Computed values

| Crystal | Symmetry | System | Method | Remark | Result |
|---|---|---|---|---|---|
| tetragonal Cu3 In1 Se4 | I-42m | (100) face, 11.2 Å thick film | r²SCAN | - | average nearest-neighbor distance ⟨d_NN⟩ 2.385 Å; film thickness measured between the outermost atomic centers 11.06 Å; minimum nearest-neighbour distance 2.284 Å |
| tetragonal Hf1 Nb2 Si2 | P4/mbm | (100) face, 3.4 Å thick film | r2SCAN+SOC | - | E_vac − E_F 4.11 eV |
| rhombohedral Ir1 O6 Sr4 | R-3c | Cl substitutional on O (ClO), doped with 4.17% chlorine | GGA-PBEsol | - | total magnetization of the cell 3 μ_B; highest spin magnetic moment among all atomic sites 0.464 μ_B |
| tetragonal Al5 Co1 Cu3 | I-4m2 | - | HSE | doubtful: it includes the strain energy of another functional's geometry | ΔH_f -0.04 eV/atom |